Computed values

r²SCAN+U gives the bismuth iron niobium oxide Bi₆FeNb₃O₁₈ (P1) a max. atomic-sphere spin moment ms of 3.88 Bohr magnetons.
r2SCAN gives RbGa₃ intermetallic (I4̄m2) a rate of change of the band gap with pressure of -20.2 meV/GPa, a calculated volumetric deformation potential of the energy gap of 0.76 eV, a calculated aV (lowest direct gap) of 0.55 eV and a modulus of hydrostatic compression of 37.7 GPa.
r²SCAN with spin–orbit coupling gives the strontium titanium vanadium oxide SrTiV₂O₈ (C2/m) a valence-band spin splitting of 0.00 meV, a coefficient α of the SOC-induced valence-band spin splitting of 0.00 eV Å, a SOC-induced conduction-band spin splitting of 0.00 meV and a SOC-induced spin-splitting parameter α (conduction band) of 0.00 eV Å.
r2SCAN predicts that the europium nickel germanide EuNiGe (P2₁/c) has an absolute value of eQV_zz/h at the nickel nucleus of 10.1 MHz, a highest zero-field quadrupole resonance frequency of the Ni nuclei of 5.78 MHz, a Ge-site Vzz of -9.67 ×10²¹ V/m², an electric field gradient asymmetry η at the germanium nucleus of 0.96, an absolute value of eQV_zz/h at the germanium nucleus of 45.8 MHz and a highest zero-field quadrupole resonance frequency of the Ge nuclei of 7.03 MHz.
r2SCAN gives La₂MgCu intermetallic (P4/mmm) an imaginary dielectric function ε2 (interband only) at 0.5 eV of 48, an imaginary dielectric function ε2 (interband only) at 0.75 eV of 41, an imaginary dielectric function ε2 (interband only) at 1 eV of 35, an imaginary dielectric function ε2 (interband only) at 1.25 eV of 26, an imaginary dielectric function ε2 (interband only) at 1.5 eV of 22 and an imaginary dielectric function ε2 (interband only) at 2 eV of 17.
r2SCAN predicts that Sc₄AsTe₂S (P2/m) has a density of electronic states at εF of 0.47 per eV per atom.
r²SCAN+rVV10 predicts that LiUI4Cl2 (C2) has an absolute value of eQV_zz/h at the chlorine nucleus of 6.40 MHz and a highest zero-field quadrupole resonance frequency of the Cl nuclei of 3.56 MHz.
r2SCAN predicts that Sc2Pt9Au (P4/mmm) has a worst-axis resistivity scaling figure of merit ρ0 × λ of 15.7 ×10⁻¹⁶ Ω m².
HSE06 predicts that Dy₆SeO₁₂ (R3̄) (remark: 4f levels left out) has a calculated minimum direct band gap of 3.91 eV.
r²SCAN with spin–orbit coupling predicts that Ba3LaRhO6 (R-3c) has an electronic band gap at the r2SCAN+SOC level of 2.19 eV.
r2SCAN predicts that Nb₂Zn₂Al intermetallic (Cmmm) has an imaginary dielectric function ε2 (interband only) at 3 eV of 14 and an imaginary dielectric function ε2 (interband only) at 5 eV of 11.
r²SCAN+rVV10 gives the nickel vanadium telluride NiVTe₅ (Cmcm) a net magnetic moment μ of 0.00 μB/atom.